First-principles data

formula, space group, case, method, remark, result
RbFeO6I, "P312, trigonal", pressure: 5 GPa, DFT-PBEsol, -, optical constant n at 589 nm 2.984
Hf2PtS6, "R-3, rhombohedral", pressure: 2 GPa, rev-vdW-DF2, doubtful, optical constant n at 589 nm 3.855; extinction coefficient at 589 nm 1.157
Au6Al, "R-3, rhombohedral", pressure: 15 GPa, DFT-r2SCAN, doubtful, optical constant n at 589 nm 0.882
Pb3CdSe4, Amm2, at 4 GPa, DFT-HSE06, doubtful, optical constant n at 589 nm 5.389; extinction coefficient at 589 nm 1.323
Ta5MoSi2, P-4m2, -, DFT-PBEsol, doubtful, optical constant n at 589 nm 3.697; extinction coefficient at 589 nm 3.094; extinction coefficient at 193 nm 2.499
FeCo4Sn5, "P4/mmm, tetragonal", -, DFT-r2SCAN, doubtful: two programs disagree under PBEsol, optical constant n at 589 nm 2.894; extinction coefficient at 589 nm 3.045; optical constant n at 193 nm 1.212; extinction coefficient at 193 nm 2.870
VMo3, "Fm-3m, cubic", -, DFT-r2SCAN, doubtful: two programs disagree under PBEsol, optical constant n at 589 nm 3.790; extinction coefficient at 589 nm 3.808; extinction coefficient at 193 nm 3.169
Rb2Ga2PbSn, P4mm, -, DFT (LDA), -, optical constant n at 589 nm 3.154; optical constant n at 193 nm 0.382; extinction coefficient at 193 nm 1.454